Computed values

Compound; System; Method; Remark; Result
aqueous-phase Mo–O bond scission in the MoO3 cluster model MoO2(OH)-OMoO2OH by CH3COOH; extra explicit waters: 3, etchant: 1 M, path: new group binds to the metal first; LC-ωPBE-D3(BJ)/SMD//B3LYP-D4; "this method missed its lab check; includes the metal's uptake of water; the metal may hold too few waters; forms with a further bridge, which can be much lower, were left out"; "G_rel of the reactant complex (RC) at 25 °C, with the infinitely separated reactants set to zero 17.4 kJ/mol; Gibbs free energy of the first intermediate (bond intact, new non-water ligand on the metal) relative to the separated reactants at 25 °C -9.7 kJ/mol; Gibbs energy of the Mo–O bond-forming transition state (TS2) at 25 °C measured from the reactants at infinite separation 32.5 kJ/mol; relative free energy of the bond-intact second intermediate bearing a new non-aqua ligand on the metal (25 °C, sum of isolated reactants set to zero) 8.2 kJ/mol; G(TS3, H transfer) − G(isolated reactants) at 25 °C 14.9 kJ/mol; G(INT3) − G(separated reactants) at 25 °C with the bond intact and a new non-water group bound to the metal 18.2 kJ/mol"
scission of the Si-N bond of Si(OH)3-NH2 (a Si3N4 model cluster) by OH⁻ in aqueous solution; 1 further explicit water, etchant at 1 mol/L, associative path; DLPNO-CCSD(T)/CBS//B3LYP-D4 plus ωB97M-V/SMD solvation; "this method missed its lab check; with so few waters the separated reactants lie too high, so the etchant seems too reactive"; "G_rel of the reactant complex (RC) at 25 °C, with the infinitely separated reactants set to zero -20.7 kJ/mol; ΔG_TS1 referenced to the separate reactants (Si–O bond making and H transfer, T = 25 °C) 29.9 kJ/mol; Gibbs free energy at 25 °C of adduct intermediate Int1 referenced to the infinitely separated reactants -6.7 kJ/mol; G(TS2) − G(separated reactants) for H transfer at 25 °C 10.9 kJ/mol; ΔG of the second intermediate vs. separated reactants (adduct, 25 °C) -5.1 kJ/mol; relative Gibbs energy of intermediate 3 (adduct, 25 °C, separated reactants = 0) -10.5 kJ/mol"
the aqueous cleavage of the Si-O bond of Si(CH3)3-OSi(OH)3 (a cluster model of a silylated oxide or low-k film) by F⁻ with NH4⁺; 3 further explicit waters, etchant at 1 mol/L, its parts already together, associative path; ωB97M-V/SMD//B3LYP-D4; this method missed its lab check; "G_rel of the reactant complex (RC) at 25 °C, with the infinitely separated reactants set to zero 15.0 kJ/mol; G(TS1) − G(separated reactants) for Si–F formation at 25 °C 75.9 kJ/mol; free energy ΔG of the reaction intermediate referenced to infinitely separated reactants (adduct, 25 °C) 72.9 kJ/mol; G_rel(TS2) at 25 °C (Si–O bond rupture, isolated reactants = 0) 85.8 kJ/mol; relative Gibbs energy of the post-reaction complex (25 °C, separated reactants as zero) 39.9 kJ/mol"
the aqueous cleavage of the Si-N bond of Si(OH)3-NH2 (a cluster model of silicon nitride) by water; 6 further explicit waters, in pure water, associative path; LC-ωPBE-D3(BJ)/SMD//B3LYP-D4; this method missed its lab check; "G_rel of the reactant complex (RC) at 25 °C, with the infinitely separated reactants set to zero 7.5 kJ/mol; G(TS1) − G(separated reactants) for Si–O formation at 25 °C 34.6 kJ/mol; Gibbs free energy at 25 °C of adduct intermediate Int1 referenced to the infinitely separated reactants 29.3 kJ/mol; ΔG of the second intermediate vs. separated reactants (adduct, 25 °C) 44.2 kJ/mol; relative Gibbs energy of intermediate 3 (adduct, 25 °C, separated reactants = 0) -12.2 kJ/mol; G_rel of the 4th TS (Si–N bond-breaking step, 25 °C, separated reactants as reference) 8.2 kJ/mol"
aqueous cleavage of the Si-O bond of Si(OCH3)2(CH2OC(O)(C(CH3)(=CH2)))-OCH3 by acid hydrolysis with H3O⁺; 3 additional explicit H₂O, etchant at 1 mol L⁻¹, associative reaction path; ωB97M-V/SMD//B3LYP-D4; "this method missed its lab check; probably too high, as the hydronium must stay beside the bond"; "G_rel of the reactant complex (RC) at 25 °C, with the infinitely separated reactants set to zero 14.9 kJ/mol; ΔG_TS1 referenced to the separate reactants (Si–O bond making and H transfer, T = 25 °C) 63.3 kJ/mol; Gibbs free energy at 25 °C of adduct intermediate Int1 referenced to the infinitely separated reactants 51.0 kJ/mol; ΔG of the second intermediate vs. separated reactants (adduct, 25 °C) 50.2 kJ/mol; free-energy change from the separated reactants to the second transition state (Si–O bond scission accompanied by hydrogen transfer) at 25 °C 61.9 kJ/mol; relative Gibbs energy of the post-reaction complex (25 °C, separated reactants as zero) 12.4 kJ/mol"
aqueous cleavage of the Zn-O bond of Zn(OH)(H2O)2-OZn(OH)(H2O)2 (a cluster model of an oxide of In, Ga, Zn or Sn, such as IGZO or ITO) by HF2⁻ with NH4⁺; extra explicit H2O: 3, etchant: 1 mol/L, preassociated, pathway: metal binds incoming ligand first; ωB97M-V/C-PCM//B3LYP-D4; "this method missed its lab check; includes the metal's uptake of water; the metal may hold too few waters; forms with a further bridge, which can be much lower, were left out"; "G_rel of the reactant complex (RC) at 25 °C, with the infinitely separated reactants set to zero -36.9 kJ/mol; G(TS1) − G(separated reactants) for Zn–F formation at 25 °C -24.6 kJ/mol; intermediate free energy referenced to the free reactants (bond not yet broken, entering group other than water bonded to the metal, 25 °C) -50.4 kJ/mol; G_rel(TS2) at 25 °C (Zn–O bond rupture, isolated reactants = 0) -12.7 kJ/mol; relative Gibbs energy of the post-reaction complex (25 °C, separated reactants as zero) -25.8 kJ/mol"
Si-Si bond cleavage in SiHF2-SiH3 (a cluster model of silicon) by HF2⁻ in aqueous solution; 3 additional explicit H₂O, etchant at 1 mol L⁻¹, associative reaction path; ωB97M-V/C-PCM//B3LYP-D4; this method missed its lab check; "G_rel of the reactant complex (RC) at 25 °C, with the infinitely separated reactants set to zero 15.8 kJ/mol; G(TS1) − G(separated reactants) for Si–F formation at 25 °C 16.8 kJ/mol; Gibbs free energy at 25 °C of adduct intermediate Int1 referenced to the infinitely separated reactants -1.1 kJ/mol; G_rel of the second TS (H transfer and Si–F bond formation, 25 °C, zero at the isolated reactants) 30.7 kJ/mol; ΔG of the second intermediate vs. separated reactants (adduct, 25 °C) 34.1 kJ/mol; Gibbs energy of the third transition state relative to the separated reactants (Si-Si breaks, 25 °C) 64.9 kJ/mol"
Si–Sn bond cleavage in SiH3-SnH3 (a cluster model of SiGeSn) by HF in aqueous solution; 3 additional explicit H₂O, etchant at 1 mol L⁻¹, associative reaction path; ωB97M-V/C-PCM//B3LYP-D4; this method missed its lab check; "G_rel of the reactant complex (RC) at 25 °C, with the infinitely separated reactants set to zero 43.3 kJ/mol; Gibbs free energy of the first transition state (Si-F bond formation and 2 H transfers) relative to the separated reactants at 25 °C 72.5 kJ/mol; Gibbs free energy at 25 °C of adduct intermediate Int1 referenced to the infinitely separated reactants 72.9 kJ/mol; second-intermediate free energy referenced to the free reactants (bond broken, entering group bonded to the centre, 25 °C) 69.6 kJ/mol; free energy at 25 °C of the third activated complex (2 hydrogen transfers) with the separated reactants taken as zero 65.9 kJ/mol; relative Gibbs energy of the post-reaction complex (25 °C, separated reactants as zero) -32.8 kJ/mol"
Si–Ge bond cleavage in SiH(GeH3)(OH)-GeH3 (a cluster model of SiGe) by HF in aqueous solution; 3 additional explicit H₂O, etchant at 1 mol L⁻¹, associative reaction path; LC-ωPBE-D3(BJ)/SMD//B3LYP-D4; this method missed its lab check; "G_rel of the reactant complex (RC) at 25 °C, with the infinitely separated reactants set to zero 14.2 kJ/mol; Gibbs free energy of the first transition state (Si-F bond formation and 2 H transfers) relative to the separated reactants at 25 °C 55.7 kJ/mol; Gibbs free energy at 25 °C of adduct intermediate Int1 referenced to the infinitely separated reactants 61.3 kJ/mol; G_rel(TS2) at 25 °C (Si–Ge bond rupture, isolated reactants = 0) 85.9 kJ/mol; second-intermediate free energy referenced to the free reactants (bond broken, entering group bonded to the centre, 25 °C) 73.8 kJ/mol; relative Gibbs energy of the post-reaction complex (25 °C, separated reactants as zero) -73.2 kJ/mol"
Ge–Ge bond scission by HF2⁻ in water for the germanium model cluster Ge(GeH3)F2–GeH3; 3 additional explicit H₂O, etchant at 1 mol L⁻¹, associative reaction path; LC-ωPBE-D3(BJ)/SMD//B3LYP-D4; this method missed its lab check; "G_rel of the reactant complex (RC) at 25 °C, with the infinitely separated reactants set to zero 24.2 kJ/mol; Gibbs free energy at 25 °C of adduct intermediate Int1 referenced to the infinitely separated reactants 21.8 kJ/mol; second-intermediate free energy referenced to the free reactants (bond broken, entering group bonded to the centre, 25 °C) 136.7 kJ/mol; free energy at 25 °C of the third activated complex (2 hydrogen transfers) with the separated reactants taken as zero 134.6 kJ/mol; relative Gibbs energy of the post-reaction complex (25 °C, separated reactants as zero) -2.7 kJ/mol"
Si–N bond cleavage by H2O in the hydrogen-rich nitride or polysilazane cluster model SiH2(NH2)-NHSiH3 in aqueous solution; microsolvated by 3 additional waters, in pure water, associative channel; r²SCAN-D4/SMD//B3LYP-D4; this method missed its lab check; "G_rel of the reactant complex (RC) at 25 °C, with the infinitely separated reactants set to zero 11.2 kJ/mol; G(TS1) − G(separated reactants) for Si–O formation at 25 °C 69.5 kJ/mol; Gibbs free energy at 25 °C of adduct intermediate Int1 referenced to the infinitely separated reactants -16.3 kJ/mol; G(TS2) − G(separated reactants) for H transfer at 25 °C 9.7 kJ/mol; ΔG of the second intermediate vs. separated reactants (adduct, 25 °C) 7.9 kJ/mol; relative Gibbs energy of intermediate 3 (adduct, 25 °C, separated reactants = 0) -8.3 kJ/mol"
H2O2-induced oxidation in water of the Ge–Sn linkage in a Ge(OH)3–SnH3 cluster representing GeSn; stepwise oxidation mechanism, 3 additional explicit waters, etchant concentration 1 mol/L; ωB97M-V/C-PCM//B3LYP-D4; this method missed its lab check; "G_rel of the reactant complex (RC) at 25 °C, with the infinitely separated reactants set to zero 17.1 kJ/mol; Gibbs free energy of the first transition state (Ge-O bond formation and 3 H transfers) relative to the separated reactants at 25 °C 87.6 kJ/mol; free energy ΔG of the reaction intermediate referenced to infinitely separated reactants (adduct, 25 °C) 39.9 kJ/mol; relative Gibbs energy of the post-reaction complex (25 °C, separated reactants as zero) -339.2 kJ/mol"
aqueous cleavage of the Si-N bond of SiF3-NHSiH3 (a cluster model of silicon nitride) by water (helped by NH4⁺); 3 additional explicit H₂O, etchant at 1 mol L⁻¹, associative reaction path; r²SCAN-D4/SMD//B3LYP-D4; this method missed its lab check; "G_rel of the reactant complex (RC) at 25 °C, with the infinitely separated reactants set to zero 23.8 kJ/mol; G(TS1) − G(separated reactants) for Si–O formation at 25 °C 29.8 kJ/mol; Gibbs free energy at 25 °C of adduct intermediate Int1 referenced to the infinitely separated reactants 11.0 kJ/mol; ΔG of the second intermediate vs. separated reactants (adduct, 25 °C) 17.6 kJ/mol; relative Gibbs energy of intermediate 3 (adduct, 25 °C, separated reactants = 0) -17.2 kJ/mol; relative Gibbs energy of the post-reaction complex (25 °C, separated reactants as zero) -47.3 kJ/mol"
wet-etch step in which aqueous OH⁻ and N(CH3)4⁺ together break the Si-O bond of the SiO2 model SiF3-OSi(OH)3; reactants plus 3 explicit H2O, preformed etchant complex conc. 1 M, associative mechanism; LC-ωPBE-D3(BJ)/SMD//B3LYP-D4; this method missed its lab check; "G_rel of the reactant complex (RC) at 25 °C, with the infinitely separated reactants set to zero -31.1 kJ/mol; ΔG_TS1 referenced to the separate reactants (Si–O bond making and H transfer, T = 25 °C) -26.2 kJ/mol; Gibbs free energy at 25 °C of adduct intermediate Int1 referenced to the infinitely separated reactants -93.7 kJ/mol; Gibbs energy of the Si–O bond-forming transition state (TS2) at 25 °C measured from the reactants at infinite separation -53.3 kJ/mol; ΔG of the second intermediate vs. separated reactants (adduct, 25 °C) -61.9 kJ/mol; free energy at 25 °C of the third activated complex (3 hydrogen transfers) with the separated reactants taken as zero -29.4 kJ/mol"
water attack on a Si(CH2SiH3)2F-CH2SiH3 cluster representing SiC or SiCO with Si–C bond rupture in aqueous medium; microsolvated by 3 additional waters, in pure water, associative channel; PBE0-D3(BJ)/SMD//B3LYP-D4; this method missed its lab check; "G_rel of the reactant complex (RC) at 25 °C, with the infinitely separated reactants set to zero 20.0 kJ/mol; G(TS1) − G(separated reactants) for Si–O formation at 25 °C 119.3 kJ/mol; Gibbs free energy at 25 °C of adduct intermediate Int1 referenced to the infinitely separated reactants 110.0 kJ/mol; ΔG of the second intermediate vs. separated reactants (adduct, 25 °C) 109.6 kJ/mol; Gibbs energy of the third transition state relative to the separated reactants (Si-C breaks and 2 H transfers, 25 °C) 177.3 kJ/mol; relative Gibbs energy of the post-reaction complex (25 °C, separated reactants as zero) -64.9 kJ/mol"
the aqueous cleavage of the Si-H bond of Si(OSiH3)3-H (a cluster model of silicon's native oxide) by OH⁻; 3 further explicit waters, etchant at 1 mol/L, associative path; ωB97M-V/C-PCM//B3LYP-D4; this method missed its lab check; "G_rel of the reactant complex (RC) at 25 °C, with the infinitely separated reactants set to zero 44.3 kJ/mol; ΔG_TS1 referenced to the separate reactants (Si–O bond making and H transfer, T = 25 °C) 40.5 kJ/mol; Gibbs free energy at 25 °C of adduct intermediate Int1 referenced to the infinitely separated reactants -2.5 kJ/mol; G_rel(TS2) at 25 °C (Si–H bond rupture, isolated reactants = 0) 52.8 kJ/mol; second-intermediate free energy referenced to the free reactants (bond broken, entering group bonded to the centre, 25 °C) 20.6 kJ/mol; free energy at 25 °C of the third activated complex (2 hydrogen transfers) with the separated reactants taken as zero 26.1 kJ/mol"